Computed values

compound & space group & system & method & remark & result \\
\hline
BaHfSb2 & #166 & - & SevenNet-0 (machine-learned potential) & - & mean atomic volume 32.9 Å3/atom \\
In2GaAsP2 & #44 & - & PET-MAD-S 1.6 (machine-learned potential) & - & average κ_L at 300 K 27.25 W m-1 K-1; directionally averaged lattice thermal conductivity at 300 K without isotope scattering 27.47 W m-1 K-1 \\
fluorite-type PtSn2 & Fm-3m & -2.4% biaxial strain in the (110) plane & PET-OMAD-S (machine-learned potential) & without LO-TO splitting & top zone-centre optical mode 156 cm^-1 \\
γ-indium monoselenide & #160 & at 6 GPa & PET-OMat-S+D3(BJ) (machine-learned potential) & - & mean atomic volume 25.5 Å3/atom \\
InScTe & #129 & - & TM & - & mean atomic volume 28.7 Å3/atom \\
Mg2KInS4 & #121 & on the lattice of Mg2AgInS4 & r2SCAN & - & frequency of the lowest Γ-point optical mode (negative values denote imaginary frequencies) 43.48 cm^-1; average electronic part of the relative permittivity 3.996; polarization-averaged long-wavelength refractive index 1.999; Δn (n_e − n_o) 0.086 \\
Ti2ZnSn & #123 & - & r2SCAN & - & formation energy -0.33 eV/atom \\
W3MoN4 & Pm & - & PBEsol & - & bulk modulus 311 GPa \\
CaNiSi3 & #107 & - & SevenNet-0 (machine-learned potential) & - & formation energy -0.51 eV/atom \\
CsSrSb2As2 & Pm & - & PBEsol & - & mean atomic volume 31.9 Å3/atom \\
SrIrAs & #194 & - & PBEsol & - & electronic DOS in a window of about ±0.2 eV centered on the Fermi energy 0.778 states/eV per atom; unscreened plasma energy averaged over polarisation directions 4.976 eV; in-plane Drude plasma frequency 5.938 eV; Drude ħω_p (c-axis component) 1.936 eV; direction-averaged resistivity scaling figure of merit (ρ_0λ) 12.07 10⁻¹⁶ Ω m²; in-plane ρ_0 × λ (⊥ c) 8.696 10⁻¹⁶ Ω m² \\
Mg2Cd4S3Se3 & #156 & -1% biaxial strain in the (0001) plane & r2SCAN & - & a-axis lattice constant 4.166 angstrom; c 20.70 angstrom; density ρ 4.439 g cm⁻³; nearest-neighbor distance averaged over all atoms 2.537 angstrom; min. S–1NN distance 2.450 angstrom; maximum first-shell S–neighbour separation r_max 2.549 angstrom \\
BeHgMgTe3 & #44 & - & GAM & - & electron effective mass 0.10 m_e \\
TiSiC2 & #186 & at 10 GPa & r2SCAN & without LO-TO splitting & top zone-centre optical mode 858 cm^-1 \\
MgZr2Ti & #123 & - & PBEsol & - & θ_D from the mean sound velocity 327.4 K \\
Zn3PCl2I & #6 & - & PBEsol+D3(BJ) & - & calculated min. direct gap 1.682 eV \\